Simulation summary

| formula | space group | case | functional | remark | result | experiment |
|---|---|---|---|---|---|---|
| Y<sub>2</sub>Sc<sub>2</sub>InN<sub>5</sub> | P1 | 53% unlike-species pairs, P1 ordering | DFT (PBEsol) | - | theoretical density 5.897 g/cm3; ⟨d<sub>NN</sub>⟩ 2.269 angstrom; unit cell dimension a 5.699 angstrom; b-axis length 6.630 angstrom; length of lattice vector c 7.398 angstrom | - |
| ScGaAl<sub>4</sub>N<sub>6</sub> | P3m1 | - | DFT (PBE) | - | theoretical density 3.703 g/cm3; ⟨d<sub>NN</sub>⟩ 1.926 angstrom; unit cell dimension a 3.200 angstrom; length of lattice vector c 15.51 angstrom; average distance from the Sc site to its 4 nearest neighbors 2.050 angstrom | - |
| CsGeCl<sub>3</sub> | R3m | - | DFT (PBEsol) | - | theoretical density 3.511 g/cm3; ⟨d<sub>NN</sub>⟩ 2.688 angstrom; unit cell dimension a 7.453 angstrom; average distance from the Cl site to its 2 nearest neighbors 2.644 angstrom | CsGeCl3 (hexagonal): density = 3.15 g/cm³ (298 K) |
| KCo<sub>2</sub>Mg<sub>9</sub> | P6/mmm | - | DFT (PBEsol) | - | theoretical density 2.221 g/cm3; ⟨d<sub>NN</sub>⟩ 2.747 angstrom; unit cell dimension a 8.991 angstrom; length of lattice vector c 4.012 angstrom; mean first-shell distance ⟨R⟩ for the Mg site 3.007 angstrom | - |
| Ge2As2STe4 | Cm | - | r2SCAN meta-GGA | - | theoretical density 5.433 g/cm3; ⟨d<sub>NN</sub>⟩ 2.586 angstrom; unit cell dimension a 13.10 angstrom; b-axis length 5.735 angstrom; length of lattice vector c 9.264 angstrom; cell angle beta (conventional cell) 132.7 deg | - |
| InN | - | - | DFT (PBE) | - | theoretical density 6.646 g/cm3; ⟨d<sub>NN</sub>⟩ 2.184 angstrom; unit cell dimension a 3.583 angstrom; length of lattice vector c 5.791 angstrom; average distance from the In site to its 4 nearest neighbors 2.187 angstrom | density = 6.81 g/cm³ (298 K), a = 3.54 Å (wurtzite, 298 K) |
| Sc<sub>2</sub>AlN<sub>3</sub> | P-3m1 | - | DFT (PBEsol) | - | theoretical density 4.311 g/cm3; ⟨d<sub>NN</sub>⟩ 2.153 angstrom; unit cell dimension a 3.075 angstrom; length of lattice vector c 7.475 angstrom; average distance from the Al site to its 6 nearest neighbors 2.103 angstrom | - |
| HfV2N3 | P-3m1 | - | DFT (PBEsol) | doubtful | theoretical density 9.457 g/cm3 | - |
| ScAlO<sub>3</sub> | R32 | - | DFT (PBE) | - | theoretical density 3.858 g/cm3; ⟨d<sub>NN</sub>⟩ 1.973 angstrom; unit cell dimension a 5.107 angstrom; length of lattice vector c 13.71 angstrom; average distance from the Sc site to its 6 nearest neighbors 2.122 angstrom | ScAlO3 (perovskite, Pnma): density = 4.28 g/cm³ |
| Rb<sub>2</sub>ZnCuCl<sub>6</sub> | P-3m1 | - | r2SCAN meta-GGA | - | theoretical density 3.373 g/cm3; ⟨d<sub>NN</sub>⟩ 2.650 angstrom; unit cell dimension a 6.987 angstrom; length of lattice vector c 5.968 angstrom; average distance from the Cu site to its 6 nearest neighbors 2.437 angstrom | - |
| MoAs | P6<sub>3</sub>/mmc | - | DFT (PBEsol) | - | theoretical density 8.976 g/cm3; ⟨d<sub>NN</sub>⟩ 2.538 angstrom; unit cell dimension a 3.300 angstrom; length of lattice vector c 6.705 angstrom; average distance from the As site to its 6 nearest neighbors 2.538 angstrom | - |
| GaY<sub>2</sub>BN<sub>4</sub> | Pmm2 | - | rev-vdW-DF2 | - | theoretical density 4.988 g/cm3; ⟨d<sub>NN</sub>⟩ 1.833 angstrom; unit cell dimension a 3.315 angstrom; b-axis length 4.919 angstrom; length of lattice vector c 6.419 angstrom; average distance from the Y site to its 3 nearest neighbors 2.217 angstrom | - |